When trigonal Ba₂Ag₆In (101̄0) (P3̄m1, trigonal) (10.9 Å thick layer) is calculated with mBEEF, the workfunction is 2.37 eV.
We ran HISS on orthorhombic Nb₃SiN (110) (Cmcm, orthorhombic) (12.5 Å thick layer) and found that its workfunction is 3.71 eV.
When the (001) surface of Ti2Sn (I4/mmm) (13.5 Å film) is calculated with HSE06, the workfunction is 3.76 eV.
When the (10-10) surface of AgCuNiSn (R-3m) (3.8 Å film) is calculated with r2SCAN, the workfunction is 4.01 eV.
We ran r2SCAN+SOC on the (110) surface of Zr2NbPd (P4/mmm) (4.7 Å film) and found that its workfunction is 3.77 eV.
When the (110) surface of Y5Zn (P4/mmm) (5.0 Å film) is calculated with r2SCAN, the workfunction is 2.87 eV.
When the (110) surface of Ru3RhAl4 (P4/mmm) (10.5 Å film) is calculated with LDA, the workfunction is 5.01 eV.
We ran mBEEF on a (010) film of Ca₂Pt₂Cd (about 9 Å thick, with gold in place of the outermost platinum) and found that its workfunction is 3.99 eV.